Calculated properties

Calculations on trigonal WHf₃S₄Te₄ (P3m1, No. 156) (in the unit cell of WMo₃S₄Te₄) with rVV10 yield a density of states within about 0.4 eV of the Fermi level of 0.584 states/eV per atom.
With SevenNet-l3i5 (machine-learned potential), we obtain for tetragonal Sr₃TiRuO₇ (I4mm, No. 107) (under biaxial strain of -1.5% in the (110) plane) an energy relative to the unstrained cell of 4.798 meV/atom and a mean in-plane stress, positive in tension of -3.913 GPa.
With rVV10, we obtain for monoclinic CdNiCl₄ (C2/m, No. 12) (+2.4% uniaxial strain parallel to [010]) a volume of 22.7 Å³/atom.
With PBE, we obtain for hexagonal Co₃NiCu₃Hg (P-6m2, No. 187) (remark: doubtful: it includes the strain energy of another functional's geometry) a formation energy of 0.27 eV/atom.
With PBEsol, we obtain for rhombohedral Ti₃V₂CN₄ (R3m, No. 160) (strained +3.6% in shear between [0001] and [1-100]) a density of states within about 0.2 eV of the Fermi level of 0.483 states/eV per atom, an energy relative to the unstrained cell of 8.579 meV/atom and a shear stress of 8.488 GPa.
With rigid-ion Morse (force field), we obtain for rhombohedral Mg₂TiGeO₆ (R3, No. 146) (under biaxial strain of -2.4% in the (10-10) plane) a volume of 9.9 Å³/atom.
Calculations on cubic Ni₃Sb (Pm-3m, No. 221) with CHGNet 0.3.0 (machine-learned potential) yield a shear modulus (Hill average) of 37.94 GPa, a Young's modulus (Hill average) of 106.9 GPa, an elastic constant C11 of 236.9 GPa, an elastic constant C12 of 175.2 GPa, an elastic constant C44 of 43.53 GPa and a Poisson's ratio (Hill average) of 0.409.
With HSE06@PBE, we obtain for trigonal Ge₂BiGaS₅ (P3m1, No. 156) a theoretical band gap of 0.74 eV.